DFT results

| Crystal | Space group | Case | Method | Result |
|---|---|---|---|---|
| Rh2Pd3 | - | (0001) film, about 11 Å thick ({111} on the underlying cubic axes), with Co for the outermost Rh | HISS | density of states within about 0.2 eV of the Fermi energy 0.431 states/eV per atom; spin polarisation of the electronic states near the Fermi level -49.23 %; largest atomic spin magnetic moment 2.384 μ_B |
| Zr3Co2Ga4 | C2/m | - | hybrid DFT (HSE06) | density of states within about 0.2 eV of the Fermi energy 0.463 states/eV per atom |
| Sc4SiSe3 | I4/mmm | - | DFT (r2SCAN) | density of states within about 0.2 eV of the Fermi energy 0.398 states/eV per atom |
| Sr4Mg3Zn2 | - | (110) film, about 8 Å thick (on the ordered crystal's own axes) | DFT-PBEsol | density of states within about 0.2 eV of the Fermi energy 0.983 states/eV per atom |